At the r²SCAN+rVV10 level, one Cs atom on free-standing pristine monolayer h-BN (remark: not checked against measurements) shows an energy barrier for passing through the monolayer from the landing site of 13.61 eV. According to r²SCAN+rVV10, a freestanding (001)-oriented Hf0.5Zr0.5O2 thin film 7 cation layers thick, cut from the ferroelectric orthorhombic Pca2_1 phase (c-axis bulk polarization, alternating hafnium and zirconium planes, uncovered surfaces, face polarity assigned as cut) (remark: not checked against measurements; the film left that phase as it relaxed, and what it became depends on the search) has an average Bader charge per cation in cation layer 7 from the P+ surface of 2.60 e. At the PBE0-D3(BJ)//ωB97X-D3(BJ) level, the gas-phase ion-pair formation e⁻ + SnMeF3 → SnF3⁻ + CH3⁺ + e⁻ (remark: not checked against measurements) shows a 0 K thermochemical threshold energy of 8.93 eV. At the PBEsol + Boltzmann transport level, D022 tantalum trialuminide (TiAl3 prototype, Pearson symbol tI8) (remark: the same calculation in r2SCAN missed its lab check) shows a phonon-limited electrical resistivity along a at 373 K of 29.7 μΩ-cm, a phonon-limited electrical resistivity along c at 373 K of 27.8 μΩ-cm and a ρph,avg at 373 K (average over directions) of 29.0 μΩ-cm. According to transition-state theory on optB88-vdW//r²SCAN+rVV10, the reaction O-H* + Ru(tmm)(CO)3 → O-Ru(CO)3(tmm·H)* (Ru(tmm)(CO)3 = tricarbonyl(trimethylenemethane)ruthenium) at a full inhibitor layer of butylphosphonic acid (bound by BuPO3H2 + OH* → PC4H10O3* + H2O; 3.4 per nm²), less one molecule per cell, on non-crystalline SiO2 with 4.1 surface OH groups per square nanometer (supercell area 1.45 nm², p_gas = 10 Pa) (remark: not checked against measurements; one patch of a glass that a learned potential made; the slab has a lower form; with estimated vibrations) has a base-10 logarithm of the unimolecular rate constant from the adsorbed state in s⁻¹ at 250 °C of -3.3. According to binary-encounter-Bethe (BEB) theory on Hartree-Fock orbitals with an ωB97M-V threshold, gaseous BH2(OtBu) (name: (tert-butoxy)borane) (remark: not checked against measurements) has an ionization rate constant Kiz for Maxwellian electrons at Te = 2 eV of 1.5e-16 m³/s, an ionization rate constant Kiz for Maxwellian electrons at Te = 3 eV of 1.6e-15 m³/s, an ionization rate constant Kiz for Maxwellian electrons at Te = 5 eV of 1.3e-14 m³/s and an ionization rate constant Kiz for Maxwellian electrons at Te = 10 eV of 8.3e-14 m³/s. At the RPBE ΔSCF on r²SCAN+rVV10 geometries level, a surface Mo atom (bonded to 10 Mo, and to 3 C of the adsorbate; 0.1 Å above the adsorbate-free surface's top heavy atom) beside intact adsorbed thiophene on Mo(110) (clean surface) (adsorbed at an areal density of 0.89/nm²) (remark: its lab check passed, but had no case like this; at best metastable, as a reacted form is lower) shows a Mo 3d5/2 BE (vs. EF, one-point calibration to experiment) of 227.80 eV and a binding energy offset of the molybdenum 3d5/2 photoemission peak from the substrate's own peak of -0.09 eV. According to r²SCAN+rVV10//rev-vdW-DF2, the reaction CHNH2* → NH2* + CH* on Si-terminated CoSi2(111) (remark: not checked against measurements) has a reaction energy at infinite separation of the adsorbed species of -0.42 eV.